First-principles data

V₃N₂ (R3̄c) by r2SCAN+DMFT at 600 K → proportion of states on the magnetic ions at the poorer edge of the DMFT band gap, defined as 0 if the gap is absent or set by a broad band 0.00 %
Sr₄Bi₂O (I4mm) by r2SCAN+rVV10 → V/N 31 Å3/atom
Hg₃BeS₄ (I4̄2m) by DFT (r2SCAN) → V/N 22 Å3/atom
double perovskite Sr₂LuRuO₆ by PBEsol+DMFT at 600 K → proportion of states on the magnetic ions at the poorer edge of the DMFT band gap, defined as 0 if the gap is absent or set by a broad band 51 %